First-principles data

1. thortveitite-type In2Ge2O7: a search for hops corrected in HSE06 (with a learned potential, which alone relaxed some or all structures) copper interstitial migration energy along the most favorable pathway (HSE06) 0.614 eV
2. LiCu15Mo8O32 in C2: r²SCANh average volume per atom 14.7 Å³/atom
3. Sc2SiS in R-3m: r2SCAN net magnetic moment μ 0.00 μB/atom
4. Hf2TaSi2 in P4/mbm: r2SCAN computed bandgap energy 0.00 eV